Calculated properties

Zr2GeSi3N8 in Pm | DFT (PBEsol) (remark: doubtful: the cell and its end members may not have kept one structure) | ΔE_mix vs. Pm Ge3Si3N8 and Pm Zr3Si3N8 -10.22 meV atom⁻¹
Ge2 N8 Si3 Zr1 in Pm, no. 6 | SCAN (remark: doubtful: it includes the strain energy of another functional's geometry) | ΔE_mix vs. Pm Ge3Si3N8 and Pm Zr3Si3N8 42.18 meV atom⁻¹